{"compound": "AlIn2GaSe4", "system": "nanosheet", "method": "AM05", "mean electron effective mass [m_e]": 0.19}
{"compound": "Hf2SiGeO8", "space_group": "Immm, orthorhombic", "method": "mBJ", "mean electron effective mass [m_e]": 0.49}
{"compound": "ScInN2", "space_group": "R-3m, rhombohedral", "method": "PBE", "mean electron effective mass [m_e]": 0.71}
{"compound": "Ga4AlAs5", "space_group": "R3m, rhombohedral", "method": "PBE", "mean electron effective mass [m_e]": 0.02}